r2SCAN shifted to the HSE06 gap run on Cu1 Se6 Y3 [#11] finished: computed absorption edge offset above Eg = 0.11 eV, direct absorption coefficient at 589 nm = 34 per μm
r2SCAN shifted to the HSE06 gap run on O6 Rb5 U1 [#12] finished: computed absorption edge offset above Eg = 0.01 eV, absorption threshold for vertical transitions at α = 10 μm⁻¹ = 1.27 eV, direct absorption coefficient at 589 nm = 0.017 per μm, η_max of an ideal 0.5 μm thick solar cell (direct transitions only) = 20.2 %
r2SCAN+U+rVV10 shifted to the HSE06 gap run on Rb6Co3Cl14 [P1] finished: computed absorption edge offset above Eg = 0.43 eV, absorption threshold for vertical transitions at α = 10 μm⁻¹ = 3.04 eV, direct absorption coefficient at 589 nm = 2.2 per μm, η_max of an ideal 0.5 μm thick solar cell (direct transitions only) = 17.1 %
r2SCAN+U shifted to the HSE06 gap run on Cu3TiO4 [C2/m] finished: computed absorption edge offset above Eg = 0.18 eV, absorption threshold for vertical transitions at α = 10 μm⁻¹ = 2.35 eV, direct absorption coefficient at 589 nm = 0.00 per μm, η_max of an ideal 0.5 μm thick solar cell (direct transitions only) = 14.4 %
r2SCAN+rVV10 shifted to the HSE06 gap run on Ag1 F1 O4 Tc1 [#2] finished: computed absorption edge offset above Eg = 0.01 eV, absorption threshold for vertical transitions at α = 10 μm⁻¹ = 2.06 eV, direct absorption coefficient at 589 nm = 19 per μm, η_max of an ideal 0.5 μm thick solar cell (direct transitions only) = 24.5 %
r2SCAN+U shifted to the HSE06 gap run on Co2 Na3 O6 Pd1 [#5] finished: computed absorption edge offset above Eg = 0.09 eV, absorption threshold for vertical transitions at α = 10 μm⁻¹ = 2.69 eV, direct absorption coefficient at 589 nm = 0.00 per μm, η_max of an ideal 0.5 μm thick solar cell (direct transitions only) = 10.5 %
r2SCAN shifted to the HSE06 gap run on Li3 S6 Sc1 Ti2 [#2] finished: computed absorption edge offset above Eg = 0.04 eV, direct absorption coefficient at 589 nm = 37 per μm, η_max of an ideal 0.5 μm thick solar cell (direct transitions only) = 32.2 %
r2SCAN+rVV10 shifted to the HSE06 gap run on ferrous sulfide (FeS) [#67] finished: computed absorption edge offset above Eg = 0.22 eV, absorption threshold for vertical transitions at α = 10 μm⁻¹ = 2.85 eV, direct absorption coefficient at 589 nm = 0.00 per μm, η_max of an ideal 0.5 μm thick solar cell (direct transitions only) = 15.6 %
r2SCAN shifted to the HSE06 gap+SOC run on Ba2Bi2O2Te3 [C2/m] finished: computed absorption edge offset above Eg = 0.06 eV, direct absorption coefficient at 589 nm = 43 per μm
r2SCAN shifted to the HSE06 gap run on Ba2Ag2CoO2Se2 [I4/mmm] finished: computed absorption edge offset above Eg = 0.05 eV, absorption threshold for vertical transitions at α = 10 μm⁻¹ = 2.99 eV, direct absorption coefficient at 589 nm = 1.8 per μm, η_max of an ideal 0.5 μm thick solar cell (direct transitions only) = 21.1 %
r2SCAN shifted to the HSE06 gap run on Bi1 F8 Ra2 [#44] finished: computed absorption edge offset above Eg = 0.12 eV, absorption threshold for vertical transitions at α = 10 μm⁻¹ = 1.58 eV, direct absorption coefficient at 589 nm = 0.00 per μm, η_max of an ideal 0.5 μm thick solar cell (direct transitions only) = 10.3 %
r2SCAN shifted to the HSE06 gap run on Cs1 F2 [#139] finished: computed absorption edge offset above Eg = 0.08 eV
r2SCAN shifted to the HSE06 gap run on Ag2 Cs1 F8 Hf1 [#12] finished: computed absorption edge offset above Eg = 0.02 eV, η_max of an ideal 0.5 μm thick solar cell (direct transitions only) = 11.8 %
r2SCAN+U shifted to the HSE06 gap run on Ba4Fe3O10 [Cmce] finished: computed absorption edge offset above Eg = 0.01 eV, absorption threshold for vertical transitions at α = 10 μm⁻¹ = 1.08 eV, direct absorption coefficient at 589 nm = 16 per μm, η_max of an ideal 0.5 μm thick solar cell (direct transitions only) = 30.9 %
r2SCAN+U+rVV10 shifted to the HSE06 gap run on Cl8 Fe2 Os1 [#2] finished: computed absorption edge offset above Eg = 0.01 eV, absorption threshold for vertical transitions at α = 10 μm⁻¹ = 1.37 eV, direct absorption coefficient at 589 nm = 1.0 per μm, η_max of an ideal 0.5 μm thick solar cell (direct transitions only) = 28.7 %
r2SCAN shifted to the HSE06 gap run on Ge1 In1 Ir1 O6 [#163] finished: computed absorption edge offset above Eg = 0.12 eV, absorption threshold for vertical transitions at α = 10 μm⁻¹ = 1.08 eV, η_max of an ideal 0.5 μm thick solar cell (direct transitions only) = 27.3 %
r2SCAN+rVV10 shifted to the HSE06 gap run on Bi1 Ca5 P2 [#140] finished: computed absorption edge offset above Eg = 0.37 eV, absorption threshold for vertical transitions at α = 10 μm⁻¹ = 1.39 eV, direct absorption coefficient at 589 nm = 16 per μm, η_max of an ideal 0.5 μm thick solar cell (direct transitions only) = 18.2 %
r2SCAN shifted to the HSE06 gap run on Hf1 Na3 Np3 S8 [#166] finished: computed absorption edge offset above Eg = 0.23 eV, absorption threshold for vertical transitions at α = 10 μm⁻¹ = 2.02 eV, direct absorption coefficient at 589 nm = 18 per μm